DFT results

Na2CdSiSe2S2 (space group C2)
functional: PBEsol
conduction-band effective mass: 0.23 m_0

trigonal Y₃Zr₂N₄ (space group P3̄m1, no. 164), neutral N vacancy defect (site 1 of 2), 36 atoms/cell
functional: LDA
electronic density of states near the Fermi level (within about 0.4 eV): 0.448 states/eV per atom

tetragonal SnCd₃Se₄ (space group I4̄2m, no. 121)
functional: WC
conduction-band effective mass: 0.31 m_0

cubic ordered Sr₀.₇₅Ca₀.₂₅O (space group Pm3̄m, no. 221), N incorporated on the O sublattice (next to 6 Sr), on 1 of 16 sublattice sites
functional: r²SCAN
length of lattice vector a: 5.093 angstrom
average distance from the dopant site to its 6 nearest neighbors: 2.577 angstrom
relative change in mean atomic volume: 0.689 %

tetragonal HfIr₈ (space group I4/mmm, no. 139)
functional: HSE06
electronic density of states near the Fermi level (within about 0.2 eV): 0.832 states/eV per atom

orthorhombic TiNb₂ (space group Cmcm, no. 63), (001) surface plane, d_slab = 4.7 Å
functional: r²SCAN
electronic density of states near the Fermi level (within about 0.2 eV): 1.188 states/eV per atom

ZrSnS2Se2 (space group P-3m1), Sb substituting for Sn, 1 in 4
functional: rVV10
remark: doubtful
net spin magnetic moment per cell: 0.480 μ_B
largest single-site spin moment (m_max): 0.058 μ_B

hexagonal Mn₃Ge (space group P6₃/mmc, no. 194)
functional: PBEsol
V/N: 11 A^3/atom

BaMgO2 (space group Pnma), (010) surface, 8.7 Å film
functional: HISS
computed lowest direct bandgap: 3.835 eV

rhombohedral Ti₂HfNb₂C₅ (space group R3m, no. 160), W incorporated on the Nb sublattice (site 2 of 2), on 1 of 8 sublattice sites
functional: PBEsol
electronic density of states near the Fermi level (within about 0.4 eV): 0.286 states/eV per atom

Sc4C2SbP (space group P-6m2), Sn substituting for Sb, 1 in 4
functional: PBEsol
electronic density of states near the Fermi level (within about 0.4 eV): 0.258 states/eV per atom

triclinic Mg₂VI₆ (space group P1̄, no. 2), Cl incorporated on the I sublattice (next to 3 Mg), on 1 of 24 sublattice sites
functional: r2SCAN+D3(BJ)
computed widest band gap in the vicinity of the Fermi level: 2.196 eV
computed E_LUMO − E_HOMO: 2.196 eV

monoclinic KCNSe (space group P2₁/c, no. 14)
functional: r2SCAN+D3(BJ)
computed widest band gap in the vicinity of the Fermi level: 4.331 eV
computed E_LUMO − E_HOMO: 4.331 eV

hexagonal Mg₃CuAl₃Ge₂ (space group P6̄2m, no. 189)
functional: MS-PBEl
formation energy from the elements: -0.2 eV/atom

orthorhombic HfZr₅In₆ (space group Immm, no. 71), (001) surface plane, d_slab = 6.6 Å
functional: r²SCAN
electronic density of states near the Fermi level (within about 0.2 eV): 1.129 states/eV per atom

Si7C5 (space group Pm), neutral C vacancy (site 1 of 5), 48-atom cell
functional: HISS
electronic density of states near the Fermi level (within about 0.4 eV): 0.132 states/eV per atom

cubic Ba₃AlO (space group Pm3̄m, no. 221)
functional: PBEsol
bulk modulus: 37 GPa

monoclinic Gd₂Si₂O₇ (space group P2₁/c, no. 14)
functional: HISS
magnetic moment per atom: 1.3 Bohr magnetons per atom

Mg2MnSe3 (space group Imm2), (100) surface, 8.4 Å film
functional: LDA
remark: not the ground state
ionization potential (IP): 5.6 eV

Ta3WCu4Al4 (space group Cm)
functional: AM05
electronic density of states near the Fermi level (within about 0.4 eV): 0.430 states/eV per atom

tetragonal MgY₄Te₅ (space group I4/m, no. 87), neutral B interstitial, 30 atoms/cell
functional: r²SCAN
largest displacement of a host atom: 1.391 angstrom

monoclinic ordered PbZr₀.₅Ti₀.₅O₃ (space group Cm, no. 8), Sb incorporated on the Zr sublattice, on 1 of 4 sublattice sites
functional: LDA
computed widest band gap in the vicinity of the Fermi level: 1.990 eV
computed E_LUMO − E_HOMO: 0.000 eV

monoclinic Mg₃CdZn₂Te₆ (space group Cm, no. 8)
functional: GW (G0W0 from r2SCAN)
computed widest band gap in the vicinity of the Fermi level: 2.655 eV
computed E_LUMO − E_HOMO: 2.655 eV

YTeO (space group Cmce)
functional: r²SCAN
volumetric mass density: 6.191 g/cm³
mean nearest-neighbor separation: 2.459 angstrom
length of lattice vector a: 13.30 angstrom
lattice parameter b: 6.142 angstrom
unit-cell parameter c: 6.108 angstrom
average nearest-neighbor distance around Y (CN = 4): 2.352 angstrom